{"compound": "CoFe2Ni", "space_group": "Pmmm, #47", "method": "PBE", "remark": "doubtful: it includes the strain energy of another functional's geometry", "ΔH_f [eV per atom]": 0.0}
{"compound": "CdHgTe3Zn", "space_group": "Cm, #8", "method": "PBE", "remark": "doubtful: the gap is so narrow that the bands may be crossed or inverted", "calculated direct band gap [eV]": 0.143}
{"compound": "InGaSe2", "space_group": "R3m", "system": "sheet, 4 layers", "method": "PBE+D3", "remark": "doubtful", "IP [eV]": 5.6}
{"compound": "TaMoSe4", "space_group": "Cm", "system": "sheet, 1 layer", "method": "LDA", "workfunction [eV]": 5.8}
{"compound": "Al20Ca6Cu3Sn", "space_group": "Cmm2, #35", "method": "PBEsol", "density of states within about 0.4 eV of the Fermi energy [states/eV per atom]": 0.281}
{"compound": "O4SnTi", "space_group": "I-4m2, #119", "method": "SevenNet-0 (machine-learned potential)", "V/N [A^3/atom]": 13}
{"compound": "Ti2GeSi3", "space_group": "P2/c", "system": "(010) surface, 8.3 Å film", "method": "r2SCAN", "workfunction [eV]": 4.6}
{"compound": "Cd4STe3", "space_group": "P-43m, #215", "method": "PBEsol+D3(BJ)", "remark": "doubtful: it includes the strain energy of another functional's geometry", "mixing energy relative to CdS and CdTe in the F-43m structure [meV per atom]": 24.83}